Calculations on ordered SnS₀.₄Se₀.₄Te₀.₂ [R3m] with optB88-vdW (remark: doubtful: the gap is so narrow that the bands may be inverted) yield a hole effective mass (harmonic mean over directions) of 0.187 mₑ.
Calculations on ZnPb₅MgTe₇ [R3m] with PBEsol yield a hole effective mass (harmonic mean over directions) of 0.486 mₑ.
With HLE16, we obtain for Hg₂Cd₄S₄TeSe [P1] (remark: doubtful) a hole effective mass (harmonic mean over directions) of 0.430 mₑ.
Calculations on ordered Rb₀.₅K₀.₅BiF₄ [C2/m] with r2SCAN (remark: doubtful) yield a hole effective mass (harmonic mean over directions) of 3.548 mₑ.
Calculations on ScPSe3 [P21/m] with PBEsol yield a hole effective mass (harmonic mean over directions) of 0.445 mₑ, a VRH shear modulus G of 17.57 GPa, a Young's modulus (Voigt–Reuss–Hill average) of 45.72 GPa, a ν_VRH of 0.301 and a polycrystalline longitudinal elastic wave velocity vl of 3.641 km s⁻¹.
Calculations on GeSSe [P2₁/c] with LDA (remark: doubtful) yield a hole effective mass (harmonic mean over directions) of 0.564 mₑ.
With TASK, we obtain for Bi₃Pb₆IBr₂ [C2/m] a hole effective mass (harmonic mean over directions) of 0.112 mₑ.
Calculations on ZnRb₂GeSe₄ [I4̄2m] with BEEF-vdW (remark: doubtful) yield a hole effective mass (harmonic mean over directions) of 0.738 mₑ.
Calculations on Cd₂HgS₂Se [Imm2] with MS-PBEl yield a hole effective mass (harmonic mean over directions) of 0.181 mₑ.
Calculations on ordered Cd₀.₂₅Zn₀.₇₅Te₀.₂₅S₀.₂₅Se₀.₅ [Amm2] with r2SCAN yield a hole effective mass (harmonic mean over directions) of 0.262 mₑ, a max. Γ phonon freq. (computed cell) of 257.6 cm-1 and a ΔH_mix relative to CdZn₃S₂Se₂ (Amm2) and CdZn₃Te₂Se₂ (Amm2) of 57.02 meV/atom.
Calculations on ZnMoO4 [I41/a] with PBEsol yield a hole effective mass (harmonic mean over directions) of 3.132 mₑ.
With AM05, we obtain for ZnBa₂Te₂F₂ [P4̄m2] a hole effective mass (harmonic mean over directions) of 0.644 mₑ.
With HISS, we obtain for CdHg2ZnTe4 [Amm2] a hole effective mass (harmonic mean over directions) of 0.174 mₑ.
Calculations on NaRbTe [P4/nmm] with r2SCAN (remark: doubtful) yield a hole effective mass (harmonic mean over directions) of 1.090 mₑ.
Calculations on AlIrBe₄ [F4̄3m] with MS0 yield a hole effective mass (harmonic mean over directions) of 0.272 mₑ.
Calculations on ordered Mg₀.₂₅Cd₀.₅Zn₀.₂₅S [P4̄2m] with r2SCAN yield a hole effective mass (harmonic mean over directions) of 0.472 mₑ.
With PBEsol+D3(BJ), we obtain for CaLiTeI [R3m] (remark: doubtful) a hole effective mass (harmonic mean over directions) of 1.931 mₑ.
With r2SCAN, we obtain for AgLiCl₂ [P4̄m2] a hole effective mass (harmonic mean over directions) of 1.908 mₑ.
Calculations on InLiCs₂I₄ [P2/m] with r²SCAN+rVV10 (remark: doubtful) yield a hole effective mass (harmonic mean over directions) of 0.840 mₑ.
With r2SCAN, we obtain for Ca2SnGeSe4 [P2/m] a hole effective mass (harmonic mean over directions) of 0.331 mₑ.
With LAK, we obtain for Al₂InScO₆ [P3̄m1] a hole effective mass (harmonic mean over directions) of 1.633 mₑ.
Calculations on PtLi₂K₂O₄ [C2/m] with r2SCAN yield a hole effective mass (harmonic mean over directions) of 2.864 mₑ.
With PBEsol+D3(BJ), we obtain for Pb₂MgBr₅Cl [Cm] a hole effective mass (harmonic mean over directions) of 1.080 mₑ.
With r2SCAN, we obtain for ordered LiIn₀.₅Ga₀.₅O₂ [I4̄] a hole effective mass (harmonic mean over directions) of 1.060 mₑ.